First-principles data

Crystal & System & Functional & Remark & Result \\
\hline
gaseous MnOF & name: fluorooxomanganese & G0W0@ωB97X-D3(BJ)//ωB97X-D3(BJ) & not checked against measurements; spin-contaminated & binding energy of occupied level 13 (counted from the highest, with levels of like energy grouped) 15.3 eV; binding energy of occupied level 14 (counted from the highest, with levels of like energy grouped) 15.8 eV; binding energy of occupied level 15 (counted from the highest, with levels of like energy grouped) 27.9 eV; binding energy of occupied level 16 (counted from the highest, with levels of like energy grouped) 29.6 eV; binding energy of occupied level 17 (counted from the highest, with levels of like energy grouped) 35.1 eV \\
gaseous Cu(OH)(dmap) & name: (1-dimethylamino-2-propoxo)(hydroxo)copper & G0W0@ωB97X-D3(BJ)//ωB97X-D3(BJ) & not checked against measurements & binding energy of occupied level 13 (counted from the highest, with levels of like energy grouped) 12.0 eV; binding energy of occupied level 14 (counted from the highest, with levels of like energy grouped) 12.4 eV; binding energy of occupied level 15 (counted from the highest, with levels of like energy grouped) 12.5 eV; binding energy of occupied level 16 (counted from the highest, with levels of like energy grouped) 12.6 eV; binding energy of occupied level 17 (counted from the highest, with levels of like energy grouped) 12.6 eV; binding energy of occupied level 18 (counted from the highest, with levels of like energy grouped) 12.9 eV \\
gaseous Nb(NtBu)(OH)3 & name: (tert-butylimido)trihydroxoniobium & G0W0@ωB97X-D3(BJ)//ωB97X-D3(BJ) & not checked against measurements & binding energy of occupied level 13 (counted from the highest, with levels of like energy grouped) 17.8 eV; binding energy of occupied level 14 (counted from the highest, with levels of like energy grouped) 22.5 eV; binding energy of occupied level 15 (counted from the highest, with levels of like energy grouped) 22.6 eV; binding energy of occupied level 16 (counted from the highest, with levels of like energy grouped) 26.7 eV; binding energy of occupied level 17 (counted from the highest, with levels of like energy grouped) 30.0 eV \\
gaseous CoCp(CO)(NCMe) & name: (acetonitrile)(carbonyl)(cyclopentadienyl)cobalt & G0W0@ωB97X-D3(BJ)//ωB97X-D3(BJ) & not checked against measurements; a ground state's spin is unsure & binding energy of occupied level 13 (counted from the highest, with levels of like energy grouped) 15.8 eV; binding energy of occupied level 14 (counted from the highest, with levels of like energy grouped) 16.5 eV; binding energy of occupied level 15 (counted from the highest, with levels of like energy grouped) 17.1 eV; binding energy of occupied level 16 (counted from the highest, with levels of like energy grouped) 17.5 eV; binding energy of occupied level 17 (counted from the highest, with levels of like energy grouped) 17.5 eV; binding energy of occupied level 18 (counted from the highest, with levels of like energy grouped) 17.9 eV \\